Calculated properties

Formula & Case & Theory & Remark & Result \\
\hline
aqueous Si-N bond scission in Si(NH$_2$)F$_2$-N(SiH$_3$)$_2$ (a cluster representing silicon nitride) by HF in the presence of H$_3$O⁺ & 3 additional explicit water molecules, 1 M preassociated etchant, alternative associative pathway, not the lowest path found & r2SCAN-D4/SMD//B3LYP-D4 & this method missed its lab check; ωB97M-V's Si-N barriers are far below those from measured etch rates & Δ‡G at 25 °C (greatest increase from the reactants or any preceding local minimum) 30.2 kJ/mol \\
the aqueous cleavage of the Si-O bond of SiH-O at a corner of the cage Si4O6, whose other corners bear H (a cluster model of hydrogen silsesquioxane) by water (helped by H3PO4) & 3 further explicit waters, etchant at 1 mol/L, associative path & PBE0-D3(BJ)/SMD//B3LYP-D4 & this method missed its lab check; a lower path may exist & Δ‡G at 25 °C (greatest increase from the reactants or any preceding local minimum) 57.1 kJ/mol; log10 of the Eyring rate constant per bond (s⁻¹) at 25 °C and 1 M etchant 2.8 \\
Si–N bond cleavage in the silicon oxynitride cluster model Si(OSiH$_3$)(NH$_2$)$_2$-NHSiH$_3$ by H$_3$PO$_4$ in aqueous solution & 3 additional explicit H₂O, etchant at 1 mol L⁻¹, associative reaction path & ωB97M-V/C-PCM//B3LYP-D4 & this method missed its lab check; probably overstates the barrier, as another protonated group would leave first; ωB97M-V's Si-N barriers are far below those from measured etch rates & Δ‡G at 25 °C (greatest increase from the reactants or any preceding local minimum) 54.9 kJ/mol; log10 of the Eyring rate constant per bond (s⁻¹) at 25 °C and 1 M etchant 3.2 \\
HF$_2$⁻ attack on Si(SiH$_3$)(SnH$_3$)(OH)–H (molecular model of SiGeSn) in water with rupture of the Si–H bond & 3 additional explicit water molecules, 1 M etchant, direct pathway without adduct formation & PBE0-D3(BJ)/SMD//B3LYP-D4 & this method missed its lab check; a lower path may exist & Δ‡G at 25 °C (greatest increase from the reactants or any preceding local minimum) 115.8 kJ/mol; log10 of the Eyring rate constant per bond (s⁻¹) at 25 °C and 1 M etchant -7.5 \\
aqueous cleavage of the Ge-F bond of [GeF5-F]²⁻ by acid hydrolysis with H3O⁺ & 3 further explicit waters, etchant at 1 mol/L, an alternative to the lowest path found, dissociative path & ωB97M-V/C-PCM//B3LYP-D4 & this method missed its lab check; the vibrations don't confirm a saddle & Δ‡G at 25 °C (greatest increase from the reactants or any preceding local minimum) 72.7 kJ/mol \\
breaking of the Ga-O bond in [Ga(OH)$_3$-OSi(OH)$_3$]⁻ (a model cluster for gallium silicate) by HF in aqueous solution & microsolvated by 3 extra waters, 1 mol/L etchant, metal binds the entering ligand first & PBE0-D3(BJ)/SMD//B3LYP-D4 & this method missed its lab check; the metal has fewer neighbors than in many solids, so may react far more easily than its film; the metal may hold too few waters; ωB97M-V's barriers on metals are below measured ones; forms with a further bridge, which can be much lower, were left out & Δ‡G at 25 °C (greatest increase from the reactants or any preceding local minimum) 56.2 kJ/mol; log10 of the Eyring rate constant per bond (s⁻¹) at 25 °C and 1 M etchant 3.0 \\
reaction of the F⁻ anion with Si(OH)F$_2$–OSiH$_3$ (model compound for SiO$_2$) that cleaves the Si–O linkage in water & 1 further explicit water, etchant at 1 mol/L, associative path & LC-ωPBE-D3(BJ)/SMD//B3LYP-D4 & this method missed its lab check; with so few waters the separated reactants lie too high, so the etchant seems too reactive & Δ‡G at 25 °C (greatest increase from the reactants or any preceding local minimum) 84.4 kJ/mol; log10 of the Eyring rate constant per bond (s⁻¹) at 25 °C and 1 M etchant -2.0 \\
aqueous cleavage of the Si-O bond of SiF3-OH by OH⁻ & 3 additional explicit H₂O, etchant at 1 mol L⁻¹, associative reaction path & ωB97M-V/C-PCM//B3LYP-D4 & this method missed its lab check & Δ‡G at 25 °C (greatest increase from the reactants or any preceding local minimum) 73.0 kJ/mol; log10 of the Eyring rate constant per bond (s⁻¹) at 25 °C and 1 M etchant 0.0 \\